Computed values

Within HSE06 on r2SCAN geometries, an O atom (bonded to 3 In and 1 Ga; 2.92 Å from the defect) at interstitial H (charge -1; as a hydroxyl; nearest metals Zn at 2.4 Å, Zn at 2.5 Å, Zn at 2.6 Å, In at 2.6 Å and Ga at 2.8 Å) in non-crystalline InGaZnO4 (remark: such values missed their lab check; a learned potential made the glass; it may ionize in a larger cell; metals trap two of the electrons, and in HSE06 such forms are almost never as stable as charge +1) is found to have an oxygen-17 quadrupolar coupling C_Q of 1.91 MHz.